ZrSSe (S-Zr-Se from the bottom) on GaSe bilayer with the GaSe layer on AbbA and the ZrSSe layer on CaB sites, site order bottom to top, uppercase = anion, coherently strained layers | optB86b-vdW (remark: not checked against measurements; sensitive to the choice of valence shells) | total energy with respect to AbbA BcA stacking 15.04 meV per unit cell | interlayer distance between facing atomic planes 3.138 Å